[vdW-DF2] H2S adsorbed on the bare (110) facet of Mo, molecular adsorbate, areal density 0.89 nm⁻² (remark: the same calculation in r2SCAN+rVV10 missed its lab check; at best metastable, as a reacted form is lower in r2SCAN+rVV10): adsorption energy E_ads (negative = exothermic) = -0.63 eV
[rev-vdW-DF2] HNiPr2 adsorbed on bare Cu(111), coverage 1.14 per nm², intact (remark: the same calculation in r2SCAN+rVV10 missed its lab check): adsorption energy E_ads (negative = exothermic) = -0.86 eV
[rev-vdW-DF2] Al(C2H5)F2 adsorbed on Al/Rh-terminated RhAl(110) (remark: this method missed its lab check): E_ads (negative if bound) = -1.93 eV, formation energy referenced to solid Al and gas-phase CH4, HF and H2 = -3.18 eV
[rev-vdW-DF2] atomic Cl adsorbed on Ni/Si-terminated NiSi(111) precovered with 1.9 acac per nm², 1.54 nm² cell, acac: acetylacetonate (remark: this method missed its lab check on clean surfaces): E_ads (negative if bound) = -3.83 eV
[RPBE-D3//r2SCAN+rVV10] SiH4 on clean Si0.5Ge0.5(100)-p(2×2) with buckled dimers, molecular adsorbate, areal density 0.82 nm⁻² (remark: the same calculation in r2SCAN+rVV10 missed its lab check; one random arrangement of the alloy): adsorption energy E_ads (negative = exothermic) = -0.24 eV
[RPBE-D3//r2SCAN+rVV10] AlEt3 adsorbed on bare Si(100), with buckled dimers (p(2×2)), molecular adsorbate, areal density 0.85 nm⁻² (remark: the same calculation in r2SCAN+rVV10 missed its lab check; counts from the monomer, though the vapour can be largely dimers; at best metastable, as a reacted form is lower in r2SCAN+rVV10): adsorption energy E_ads (negative = exothermic) = -1.18 eV
[HSE06-D3//r2SCAN+rVV10] CO adsorbed on the hydroxylated (-111) surface of monoclinic HfO2 carrying 2.3 terminal OH, 2.3 bridging OH and 2.3 H2O per nm², molecular adsorbate, areal density 0.76 nm⁻² (remark: not checked against measurements): adsorption energy E_ads (negative = exothermic) = -0.46 eV
[RPBE//rev-vdW-DF2] NH3 adsorbed on the Rh(111) surface precovered with 2.0 × 10^14 CH2CHCH2/cm², surface cell area 1.01 nm² (remark: the same calculation in rev-vdW-DF2 missed its lab check on clean surfaces): E_ads (negative if bound) = -0.35 eV, adsorption energy relative to that on the clean surface (positive = destabilized) = 0.24 eV
[r2SCAN+rVV10] tBuNH2 adsorbed on amorphous SiO2 with 4.1 OH per nm², molecular adsorbate, areal density 0.69 nm⁻² (remark: this method missed its lab check; one small patch, and a learned potential made the glass; the surface is metastable, as it has a lower form; at best metastable, as a reacted form is lower in r2SCAN+rVV10): adsorption energy E_ads (negative = exothermic) = -1.24 eV
[r2SCAN+rVV10//rev-vdW-DF2] H2 adsorbed on the Ir(111) surface precovered with 2.9 × 10^14 PF3/cm², surface cell area 1.03 nm² (remark: the same calculation in rev-vdW-DF2 missed its lab check on clean surfaces): E_ads (negative if bound) = -0.10 eV, adsorption energy relative to that on the clean surface (positive = destabilized) = -0.04 eV
[RPBE-D3//r2SCAN+rVV10] SiH4 adsorbate on a bare m-ZrO2(001) slab, molecular adsorbate, areal density 0.93 nm⁻² (remark: not checked against measurements; the surface is metastable, as it has a lower form; at best metastable, as a reacted form is lower in r2SCAN+rVV10; a bond of the surface opens): adsorption energy E_ads (negative = exothermic) = -0.93 eV
[ωB97M-V//r2SCAN+rVV10] AlMe2Cl adsorbed on AlN(0001), with OH on three in four of the top Al atoms and H2O on the rest, molecular adsorbate, areal density 1.00 nm⁻² (remark: not checked against measurements; the slab has an unscreened polarization field; counts from the monomer, though the vapour can be largely dimers; the surface is metastable, as it has a lower form): adsorption energy E_ads (negative = exothermic) = -1.66 eV